DD-r2SCAN + one-dimensional multiphonon theory with HSE06 coupling predicts that substitutional titanium on the zinc site (Ti_{Zn}) in cubic zinc sulfide (net spin moment: 0 μB for charge +2, 1 μB for charge +1) (remark: other routes probably dominate; such values missed their lab check badly, and real capture can be far faster) has a direct NMP hole capture cross section, 300 K, charge state +1 of 7.5e-23 cm². DD-r2SCAN + one-dimensional multiphonon theory with HSE06 coupling gives Ga on Ge's site next to In on Ge's site in diamond-cubic Ge (Fd-3m) (net spin 0 μB at charge 0 and 1 μB at charge -1) (remark: the pair isn't bound at some charges; from an extrapolated curve; other routes probably dominate; such values missed their lab check badly, and real capture can be far faster) an electron trapping cross-section at room temperature, direct multiphonon mechanism, trap charge 0 before capture of 3.7e-20 cm². DD-r2SCAN + one-dimensional multiphonon theory with HSE06 coupling predicts that As on Si's site next to interstitial H in 4H-SiC (P63mc) (on the hexagonal site of Si, net spin 0 μB at charge +2 and 1 μB at charge +1, in a metastable form at charge +1) (remark: one charge is never the lowest (negative U); the pair isn't bound at some charges; one vibration describes it poorly; from an extrapolated curve; near or past the s-wave limit, so it only shows fast capture; such values missed their lab check badly, and real capture can be far faster) has an electron trapping cross-section at room temperature, direct multiphonon mechanism, trap charge +2 before capture of 1.4e-13 cm². HISS + one-dimensional multiphonon theory with HSE06 coupling predicts that substitutional tin on the yttrium site (Sn_{Y}) in cubic yttrium oxide (at the Y site with 6 O neighbors (average distance 2.28 Å), spin moment 0 μB in the -1 charge state and 1 μB in the -2 charge state) (remark: one charge is never the lowest (negative U); such values missed their lab check badly, and real capture can be far faster) has an electron trapping cross-section at room temperature, direct multiphonon mechanism, trap charge -1 before capture of 5.5e-21 cm². HSE06 + one-dimensional multiphonon theory predicts that Fe on Ti's site in anatase TiO2 (I41/amd) (net spin 3 μB at charge +1 and 4 μB at charge 0) (remark: the same atoms are lower as another defect; from an extrapolated curve; other routes probably dominate; such values missed their lab check badly, and real capture can be far faster) has an electron trapping cross-section at room temperature, direct multiphonon mechanism, trap charge +1 before capture of 2.9e-23 cm², an electron trapping cross-section at 150 K, direct multiphonon mechanism, trap charge +1 before capture of 1.7e-23 cm², an electron trapping cross-section at 450 K, direct multiphonon mechanism, trap charge +1 before capture of 9.3e-23 cm², an electron trapping coefficient at room temperature via direct multiphonon emission, trap charge state +1 prior to capture of 3.7e-16 cm³/s and an Eσ for electron capture near 300 K, initial charge state q = +1 of 0.06 eV. HSE06 + one-dimensional multiphonon theory gives the complex formed by silicon on the nitrogen site and substitutional aluminum on the silicon site (Si_{N}–Al_{Si}) in beta-silicon nitride (at the N site with 3 Si neighbors (average distance 1.73 Å), spin moment 0 μB in the +2 charge state and 1 μB in the +1 charge state) (remark: it has rearranged away from the named sites; one charge is never the lowest (negative U); such values missed their lab check badly, and real capture can be far faster) a direct NMP hole capture cross section, 300 K, charge state +1 of 4.4e-19 cm², a direct NMP hole capture cross section, 150 K, charge state +1 of 3.3e-20 cm², a direct NMP hole capture cross section, 450 K, charge state +1 of 1.4e-18 cm², a hole capture coefficient Cp at room temperature by direct multiphonon capture, initial charge state +1 of 5.1e-12 cm³/s and an activation energy of the hole capture cross section near 300 K for charge state +1 of 0.08 eV. r2SCAN + one-dimensional multiphonon theory with HSE06 coupling gives substitutional platinum on the zirconium site (Pt_{Zr}) in monoclinic zirconia (P21/c, No. 14) (net spin moment: 1 μB for charge -1, 0 μB for charge -2, metastable defect configuration for charge -1) (remark: one charge is never the lowest (negative U); the carrier changes its orbital on the way; the host also self-traps holes; from an extrapolated curve; other routes probably dominate; such values missed their lab check badly, and real capture can be far faster) a direct NMP hole capture cross section, 300 K, charge state -2 of 1.1e-16 cm². HISS + one-dimensional multiphonon theory with HSE06 coupling gives the complex formed by an oxygen vacancy and substitutional calcium on the gallium site (V_{O}–Ca_{Ga}) in β-gallium oxide (mean bond lengths 1.91 Å to the 3 Ga neighbours of the O site and 2.00 Å to the 6 O neighbours of the Ga site, net magnetization 0 μB at charge +1 and 1 μB at charge 0) (remark: one charge is never the lowest (negative U); one vibration describes it poorly; from an extrapolated curve; other routes probably dominate; such values missed their lab check badly, and real capture can be far faster) an electron trapping cross-section at room temperature, direct multiphonon mechanism, trap charge +1 before capture of 1e-15 cm². HSE06 + one-dimensional multiphonon theory predicts that N on O's site in bixbyite In2O3 (Ia-3) (net spin 1 μB at charge +2 and 0 μB at charge +1) (remark: one charge is never the lowest (negative U); other routes probably dominate; such values missed their lab check badly, and real capture can be far faster) has an electron trapping cross-section at room temperature, direct multiphonon mechanism, trap charge +2 before capture of 1.3e-16 cm², an electron trapping cross-section at 150 K, direct multiphonon mechanism, trap charge +2 before capture of 2.8e-16 cm², an electron trapping cross-section at 450 K, direct multiphonon mechanism, trap charge +2 before capture of 8.5e-17 cm², an electron trapping coefficient at room temperature via direct multiphonon emission, trap charge state +2 prior to capture of 3.4e-09 cm³/s and an Eσ for electron capture near 300 K, initial charge state q = +2 of -0.03 eV. r2SCAN + one-dimensional multiphonon theory with HSE06 coupling predicts that Cu on Zn's site next to a vacancy of Zn in wurtzite ZnO (P63mc) (net spin 3 μB at charge 0 and 2 μB at charge -1) (remark: such values missed their lab check badly, and real capture can be far faster) has an electron trapping cross-section at room temperature, direct multiphonon mechanism, trap charge 0 before capture of 2.2e-20 cm². r2SCAN + one-dimensional multiphonon theory with HSE06 coupling gives Co on Ti's site in tetragonal SrTiO3 (I4/mcm) (net spin 3 μB at charge 0 and 4 μB at charge -1, in a metastable form at charge 0) (remark: a lower electronic state was found; the spin is unsure; depends on the cell's size; may include a distortion of the host itself; such values missed their lab check badly, and real capture can be far faster) an electron trapping cross-section at room temperature, direct multiphonon mechanism, trap charge 0 before capture of 9.5e-18 cm². r2SCAN + one-dimensional multiphonon theory with HSE06 coupling gives Ca on Ga's site next to P on N's site in wurtzite GaN (P63mc) (net spin 1 μB at charge +2 and 0 μB at charge +1, in a metastable form at charge +1) (remark: it has rearranged away from the named sites; one charge is never the lowest (negative U); such values missed their lab check badly, and real capture can be far faster) a direct NMP hole capture cross section, 300 K, charge state +1 of 2.9e-17 cm². r2SCAN + one-dimensional multiphonon theory with HSE06 coupling predicts that the complex formed by an oxygen vacancy and substitutional carbon on the oxygen site (V_{O}–C_{O}) in alpha-alumina (net spin moment: 1 μB for charge +3, 0 μB for charge +2) (remark: it has rearranged away from the named sites; one charge is never the lowest (negative U); the repulsion is overstated; such values missed their lab check badly, and real capture can be far faster) has a direct NMP hole capture cross section, 300 K, charge state +2 of 1.6e-21 cm². HSE06 + one-dimensional multiphonon theory predicts that Rh on Ga's site in zinc-blende GaAs (F-43m) (net spin 2 μB at charge 0 and 3 μB at charge -1) (remark: the spin is unsure; the carrier changes its orbital on the way; other routes probably dominate; such values missed their lab check badly, and real capture can be far faster) has an electron trapping cross-section at room temperature, direct multiphonon mechanism, trap charge 0 before capture of 4.6e-22 cm², an electron trapping cross-section at 450 K, direct multiphonon mechanism, trap charge 0 before capture of 2e-20 cm², an electron trapping coefficient at room temperature via direct multiphonon emission, trap charge state 0 prior to capture of 2.2e-14 cm³/s and an Eσ for electron capture near 300 K, initial charge state q = 0 of 0.26 eV. HSE06 + one-dimensional multiphonon theory gives substitutional palladium on the indium site (Pd_{In}) in zinc blende indium phosphide (F-43m, No. 216) (net spin moment: 2 μB for charge +1, 3 μB for charge 0) (remark: the same atoms are lower as another defect; the spin is unsure; from an extrapolated curve; such values missed their lab check badly, and real capture can be far faster) a direct NMP hole capture cross section, 300 K, charge state 0 of 5.6e-14 cm², a direct NMP hole capture cross section, 150 K, charge state 0 of 9.7e-14 cm², a direct NMP hole capture cross section, 450 K, charge state 0 of 3.9e-14 cm², a hole capture coefficient Cp at room temperature by direct multiphonon capture, initial charge state 0 of 7.9e-07 cm³/s and an activation energy of the hole capture cross section near 300 K for charge state 0 of -0.02 eV. HISS + one-dimensional multiphonon theory with HSE06 coupling gives substitutional gold on the tin site (Au_{Sn}) in rutile tin dioxide (net spin moment: 0 μB for charge +1, 1 μB for charge 0) (remark: other routes probably dominate; such values missed their lab check badly, and real capture can be far faster) a direct NMP hole capture cross section, 300 K, charge state 0 of 5.1e-22 cm². HSE06 + one-dimensional multiphonon theory gives As on Si's site next to Te on Si's site in diamond cubic Si (Fd-3m) (net spin 1 μB at charge +2 and 0 μB at charge +1) (remark: it has rearranged away from the named sites; the pair isn't bound at some charges; one vibration describes it poorly; such values missed their lab check badly, and real capture can be far faster) a direct NMP hole capture cross section, 300 K, charge state +1 of 4.5e-18 cm², a direct NMP hole capture cross section, 150 K, charge state +1 of 1e-19 cm², a direct NMP hole capture cross section, 450 K, charge state +1 of 1.6e-17 cm², a hole capture coefficient Cp at room temperature by direct multiphonon capture, initial charge state +1 of 6.9e-11 cm³/s and an activation energy of the hole capture cross section near 300 K for charge state +1 of 0.10 eV. r2SCAN + one-dimensional multiphonon theory with HSE06 coupling predicts that the complex formed by a nitrogen interstitial defect and substitutional titanium on the hafnium site (N_{i}–Ti_{Hf}) in monoclinic hafnium oxide (P21/c, No. 14) (net spin moment: 0 μB for charge -1, 1 μB for charge -2, metastable defect configuration for charge -1) (remark: one charge is never the lowest (negative U); from an extrapolated curve; depends on where the coupling is taken; such values missed their lab check badly, and real capture can be far faster) has an electron trapping cross-section at room temperature, direct multiphonon mechanism, trap charge -1 before capture of 3.1e-16 cm². DD-r2SCAN + one-dimensional multiphonon theory with HSE06 coupling predicts that the complex formed by a nitrogen vacancy and substitutional silicon on the aluminum site (V_{N}–Si_{Al}) in wurtzite aluminum nitride (P63mc, No. 186) (net spin moment: 0 μB for charge +2, 1 μB for charge +1) (remark: the pair isn't bound at some charges; from an extrapolated curve; other routes probably dominate; such values missed their lab check badly, and real capture can be far faster) has an electron trapping cross-section at room temperature, direct multiphonon mechanism, trap charge +2 before capture of 2.1e-22 cm². HISS + one-dimensional multiphonon theory with HSE06 coupling predicts that substitutional iron on the lanthanum site (Fe_{La}) in hexagonal lanthanum oxide (net spin moment: 5 μB for charge 0, 4 μB for charge -1) (remark: the carrier changes its orbital on the way; one vibration describes it poorly; the host also self-traps holes; other routes probably dominate; such values missed their lab check badly, and real capture can be far faster) has a direct NMP hole capture cross section, 300 K, charge state -1 of 5.4e-22 cm². HSE06 + one-dimensional multiphonon theory gives a boron vacancy (V_{B}) in boron nitride (BN) (F-43m, No. 216) (net spin moment: 1 μB for charge -2, 0 μB for charge -3) (remark: the carrier changes its orbital on the way; from an extrapolated curve; other routes probably dominate; such values missed their lab check badly, and real capture can be far faster) a direct NMP hole capture cross section, 300 K, charge state -3 of 1.1e-24 cm², a direct NMP hole capture cross section, 150 K, charge state -3 of 2e-24 cm², a direct NMP hole capture cross section, 450 K, charge state -3 of 1.2e-24 cm², a hole capture coefficient Cp at room temperature by direct multiphonon capture, initial charge state -3 of 1.3e-17 cm³/s and an activation energy of the hole capture cross section near 300 K for charge state -3 of -0.01 eV. r2SCAN + one-dimensional multiphonon theory with HSE06 coupling gives Na on C's site in C (Fd-3m) (net spin 2 μB at charge +1 and 3 μB at charge 0, in a metastable form at charge +1) (remark: may be a broken-symmetry spin state; other routes probably dominate; such values missed their lab check badly, and real capture can be far faster) a direct NMP hole capture cross section, 300 K, charge state 0 of 5.6e-24 cm². HSE06 + one-dimensional multiphonon theory gives the complex formed by a gallium vacancy and substitutional tin on the gallium site (V_{Ga}–Sn_{Ga}) in IGZO (InGaZnO4) (P2/m, No. 10) (ordered cations, spin moment of 1 μB in the +1 charge state and 2 μB in the 0 charge state, with the +1 state in a metastable geometry) (remark: may be a broken-symmetry spin state; one charge is never the lowest (negative U); the spin is unsure; from an extrapolated curve; other routes probably dominate; such values missed their lab check badly, and real capture can be far faster) a direct NMP hole capture cross section, 300 K, charge state 0 of 5e-17 cm², a direct NMP hole capture cross section, 150 K, charge state 0 of 6.4e-17 cm², a direct NMP hole capture cross section, 450 K, charge state 0 of 4.2e-17 cm², a hole capture coefficient Cp at room temperature by direct multiphonon capture, initial charge state 0 of 4.1e-10 cm³/s and an activation energy of the hole capture cross section near 300 K for charge state 0 of -0.01 eV. HISS + one-dimensional multiphonon theory with HSE06 coupling gives the complex formed by a lithium interstitial defect and substitutional sulfur on the oxygen site (Li_{i}–S_{O}) in quartz (silica) (P3221, No. 154) (net spin moment: 0 μB for charge +1, 1 μB for charge 0) (remark: one charge is never the lowest (negative U); the pair isn't bound at some charges; one vibration describes it poorly; from an extrapolated curve; other routes probably dominate; such values missed their lab check badly, and real capture can be far faster) an electron trapping cross-section at room temperature, direct multiphonon mechanism, trap charge +1 before capture of 1e-24 cm².